We ran r2SCAN+rVV10 on one H2 molecule in a-SiO2 (1 OH per 6 Si, Si36O75H6 supercell) (static structure, most stable location in one simulation box, center-to-nearest-atom distance in undisturbed glass: 2.94 Å, shortest contact: H···O 2.71 Å) (remark: the glass is a bond-switching model) and found that its highest harmonic frequency of the guest (host atoms fixed) is 4370 cm^-1, its ω_harm of the guest (2nd highest mode, fixed host) is 270 cm^-1, its guest harm. vib. freq. (3rd highest, glass fixed) is 230 cm^-1, its 4th highest harmonic normal-mode frequency of the gas species with the glass network fixed is 140 cm^-1 and its 5th highest harmonic normal-mode frequency of the gas species with the glass network fixed is 120 cm^-1.
When NF3 adsorbed on H-terminated Si(100)-(2×1) with one H per dimer atom (coverage 0.85 per nm², reacted: split into NF (on Si) and 2 × F (on Si), 2 F-N bonds opened) is calculated with RPBE-D3//r2SCAN+rVV10 (remark: not checked against measurements; other products may be lower), the reactive adsorption energy from the gas (negative if exothermic) is -6.22 eV.
When the reaction Si-N + HF → Si-F + H-N of one molecule with one Si-N bond in vitreous Si3N4 (for one 1.78 Å Si–N bond chosen for its low-energy transition state, attacked Si coordinated by 4 N, leaving N by 3 Si, Si–N–Si angles 116° and 125° to that bond) is calculated with PBE0-D3(BJ) on r2SCAN+rVV10 geometries (remark: barely checked against measurements; a learned potential made the glass; probably about 0.2 eV too low, to judge by coupled cluster on molecules; the attacked bond doesn't fully break), the energy of the transition state with respect to the separated reactants (free molecule and glass) is 0.33 eV.
When Sr on Zr's site in monoclinic ZrO2 (P21/c) is calculated with hybrid DFT (HSE06) (remark: this charge state isn't settled), the Sr–O nearest-neighbour bond length for charge -2 is 2.28 Å and the magnitude of the Sr displacement from its lattice site for defect charge -2 is 0.09 Å.
We ran DFT (r2SCAN) on O on N's site in h-BN (P63/mmc) (at the measured lattice, charge +1) and found that its mean Bader charge on 3 B atoms at 1.5 Å from the defect centre is 2.24 e, its mean Bader charge on 6 N atoms at 2.5 Å from the defect centre is -2.22 e, its mean Bader charge on 3 B atoms at 2.9 Å from the defect centre is 2.23 e, its mean Bader charge on 2 B atoms at 3.3 Å from the defect centre is 2.22 e and its Q_N (Bader, single atom at r = 3.6 Å from the defect centre) is -2.22 e.
When a surface In atom (bonded to 3 P, and to F of the adsorbate; 0.3 Å below the adsorbate-free surface's top heavy atom) beside reacted XeF2 (split into Xe (with no bond to the surface), F (on P) and F (on In)) on bare InP(110) (coverage 0.68 per nm²) is calculated with HSE06 ΔSCF on r2SCAN+rVV10 geometries (remark: its lab check passed, but had no case like this; other products may be lower), the ΔBE(In 3d5/2) vs. the substrate peak is -0.17 eV.
We ran hybrid DFT (HSE06) on a missing germanium atom near the interface of pseudomorphic Si0.75Ge0.25 on Si(001) (7.6 Å into Si0.75Ge0.25 from interface no. 1, site having 2 Ge and 2 Si atoms as bonding partners) (remark: one site in one model) and found that its net spin moment of the cell at charge -2 is 0.00 μB and its shortest Si-Si distance across the vacancy in charge state -2 is 2.61 Å.
We ran rev-vdW-DF2//r2SCAN+rVV10 on an inhibitor layer of ethanol (bound by EtOH → C2H5O* + ½ H2) on bare (100) face of TiN (supercell area of 1.78 nm²) (remark: r2SCAN+rVV10 missed its lab check on layers' densities and losses) and found that its mean reaction energy of the molecules added between 4.5 and 5.6 per nm² is -1.44 eV, its mean reaction energy of the molecules added between 5.6 and 6.2 per nm² is -0.78 eV and its mean reaction energy of the molecules added between 6.2 and 6.7 per nm² is -1.16 eV.
We ran ωB97M-V//ωB97X-D3(BJ) on gaseous Si(NMe2)2(OH) (name: bis(dimethylamido)(hydroxo)silicon) and found that its energy change on structural relaxation of the cation after vertical ionization is -1.58 eV and its energy change of the anion on relaxation from the neutral geometry is -0.73 eV.
We ran r2SCAN+rVV10 on Ga-doped antipolar orthorhombic Pbca Hf0.5Zr0.5O2 with 6.25% Ga on the cation sites and 1.56% charge-compensating O vacancies on the O sites (εxx = εyy = +1% referred to the polar phase's (001) plane, this phase's own lowest-energy orientation, one SQS realization, Hf15Zr15Ga2O63) and found that its ECN of Ga is 4.9, its mean bond length of gallium atoms is 1.985 Å, its ECN of Hf is 6.8, its mean bond length of hafnium atoms is 2.139 Å, its ECN of Zr is 6.6 and its mean bond length of zirconium atoms is 2.147 Å.
We ran DFT-LDA on wurtzite AlN with 16.7% Ca and 16.7% Ti on the cation sublattice ((0001) thin film under +1% biaxial strain, one quasirandom Al32Ca8Ti8N48 supercell, monodomain state) (remark: the same calculation in r2SCAN+rVV10 missed its lab check) and found that its piezoelectric modulus d33,f of a laterally clamped film along the surface normal is 9.50 pm/V.
When an O atom (bonded to 3 Ga; 3.31 Å from the defect) at an O vacancy holding one H (charge +1; as H on metal; the missing O was bonded to 2 Ga and 1 Zn; nearest metals Ga at 1.7 Å, Zn at 1.9 Å, Ga at 2.1 Å, Ga at 2.9 Å and In at 3.5 Å) in amorphous indium gallium zinc oxide with an atomic ratio of In:Ga:Zn = 1:3:2 is calculated with HSE06 on r2SCAN geometries (remark: such values missed their lab check; a learned potential made the glass), the oxygen-17 quadrupolar coupling C_Q is 6.38 MHz.
When single Ir atom on freestanding monolayer 1H-WS2 with an O_S substitutional defect in the upper face is calculated with RPBE on r2SCAN+rVV10 geometries (remark: the same calculation in r2SCAN+rVV10 missed its lab check; a lower state that displaces an atom of the sheet isn't counted), the binding strength at the deepest site, measured from the isolated atom (positive if bound) is 2.07 eV and the lowest-energy-site energy with respect to an adatom on the pristine monolayer is -0.01 eV.
We ran DD-r2SCAN on an Y dopant on an Al site (YAl) in wurtzite AlN (P6_3mc) (charge-state-specific ground-state geometry) (remark: not checked against measurements) and found that its relaxation volume ΔV_rel of the 0 charge state is 12.6 Å^3, its dE_f/dε for biaxial strain in the (001) plane, tension positive, q = 0 is -309 meV/% and its ∂E_form/∂ε for [100] uniaxial loading with free lateral relaxation, tensile strain positive, charge 0 is -110 meV/%.
When tetrakis(dimethylamido)hafnium adsorbed on a full inhibitor layer of aniline (bound by aniline + OH* → C6H6N* + H2O; 4.2 per nm²), less one molecule per cell, on Cu2O(100) with 5.6 bridging OH per 100 Å² (model for the native oxide on copper) (supercell area of 1.43 nm²) is calculated with transition-state theory on HSE06-D3(BJ)//r2SCAN+rVV10 (remark: not checked against measurements; with estimated vibrations), the Arrhenius Ea for molecular desorption at 250 °C is 0.89 eV, the common logarithm of k_des in s⁻¹ for the molecularly adsorbed species leaving intact at 150 °C is 8.4, the common logarithm of k_des in s⁻¹ for the molecularly adsorbed species leaving intact at 250 °C is 10.5 and the common logarithm of k_des in s⁻¹ for the molecularly adsorbed species leaving intact at 350 °C is 11.9.
We ran rev-vdW-DF2 on adsorbed CH3O on a molybdenum (110) surface already covered with 1.7 ethylbenzene molecules per square nanometer (1.75 nm² cell, PhEt: ethylbenzene) (remark: the search may have missed a lower arrangement of the layer) and found that its q_ads (Bader) is -0.65 e, its work function change upon adsorption, ΔΦ is -0.15 eV and its highest unscaled harmonic adsorbate frequency ω_max is 2986 cm^-1.
We ran PBE0-D3(BJ)/SMD//B3LYP-D4 on the aqueous oxidation of the Si-Si bond of SiH(OH)-Si on an edge of a ten-atom cage cut from silicon and capped with H, as on a (100) face (a cluster model of silicon) by H2O2 (3 further explicit waters, etchant at 1 mol/L, multistep oxidation) (remark: this method missed its lab check) and found that its Gibbs free energy barrier at 25 °C (largest rise from the reactants or any preceding minimum) is 75.8 kJ mol⁻¹ and its decadic logarithm of the Eyring–Polanyi rate per bond in s⁻¹ at 25 °C with etchant at 1 mol dm⁻³ is -0.5.
We ran DFT-LDA on gadolinium-doped wurtzite Ga0.75Sc0.25N (12.5% of cation sites) (unstressed, disorder represented by a single Ga30Sc12Gd6N48 quasirandom cell) (remark: not checked against measurements) and found that its electromechanical coupling factor kt² is 15.7 %.
We ran B2GP-PLYP-D3(BJ)//ωB97X-D3(BJ) on the gas-phase dissociative electron attachment e⁻ + Nb(NMe2)4 → Nb(NMe2)3 + NMe2⁻ (remark: not checked against measurements) and found that its thermodynamic threshold (T = 0 K) is 3.24 eV.
We ran RPBE//rev-vdW-DF2 on W(CO)6 on W(110) (remark: the same calculation in rev-vdW-DF2 missed its lab check) and found that its Ead (negative = bound) is 0.35 eV and its E_form using solid W and CH4, H2O and H2 gases as references is 12.25 eV.
We ran ωB97M(2)//PBE0-D3(BJ) on the gas-phase reaction SiH(CH3)3 → Si(CH3)3 + H (remark: not checked against measurements) and found that its ΔrH(298 K) is 397.2 kJ mol⁻¹.
We ran ωB97M-V//ωB97X-D3(BJ) on the gas-phase oxidative addition CoCp(CO) + H2O → CoHCp(OH)(CO) (remark: this method missed its lab check on transition metals' reaction enthalpies) and found that its ΔrH(298 K) is 56.1 kJ mol⁻¹, its ΔG of reaction at 100 °C and 1 bar is 116.2 kJ mol⁻¹, its ΔG of reaction at 200 °C and 1 bar is 132.4 kJ mol⁻¹, its ΔG of reaction at 300 °C and 1 bar is 148.3 kJ mol⁻¹ and its ΔG of reaction at 400 °C and 1 bar is 164.0 kJ mol⁻¹.
When HfO2:Lu (Pca2₁, 12.5% cation-site substitution, 3.12% of O sites vacant for charge balance) (fully relaxed, one Hf28Lu4O62 SQS, uniform switching through the tetragonal P4_2/nmc structure) is calculated with DFT-LDA (remark: not checked against measurements; the tetragonal structure is distorted), the ferroelectric switching energy barrier is 33.2 meV per formula unit, the ΔE between final and initial polarization states, E_final − E_initial, with dopants kept on their original sites is 27.6 meV per formula unit and the Ps = ΔP/2 along the c axis is 40.7 μC/cm2.
When the gas-phase reaction CH2C(NH2)NH2 → CH2CNH2 + NH2 is calculated with a collision-limit estimate on CCSD(T)//PBE0-D3(BJ) with Lindemann falloff (remark: not checked against measurements), the upper bound on the rate constant as log10(k/s⁻¹), 300 °C, 100 Pa N2 is -18.7.